Simulation summary

Formula & Space group & experimental value & Functional & Result \\
\hline
CsVCl6 & R-3m & - & r2SCAN+rVV10 & mass per unit volume 3.01 g/cc; energy relative to the most stable decomposition products 31 meV atom⁻¹; E_coh per atom 3.27 eV per atom \\
LaIr4Sn12 & Im-3 & - & DFT (r2SCAN) & mass per unit volume 9.25 g/cc; E_coh per atom 4.45 eV per atom; D(EF) 0.57 per eV per atom \\
BaAl2Te4 & I422 & - & DFT (r2SCAN) & mass per unit volume 4.61 g/cc; E_coh per atom 3.69 eV per atom \\
Cs2O & Fm-3m & Cs2O (R-3m): cohesive energy 179.6 kcal/mol (experimental atomization energy per formula unit); Cs2O (anti-CdCl2 type, R-3m): density 4.71 g/cm³ (powder, calculated from measured lattice constants, X-ray density) & DFT (r2SCAN) & mass per unit volume 5.04 g/cc; energy relative to the most stable decomposition products 76 meV atom⁻¹; E_coh per atom 2.44 eV per atom \\